DFT results

According to r²SCAN, diffusion of the interstitial Cu along the Σ7 (321)[-111] symmetric tilt grain boundary in rock-salt TiN (remark: not checked against measurements) has a ΔE_seg (reference: same defect in bulk TiN, negative = segregation favored) of -5.74 eV.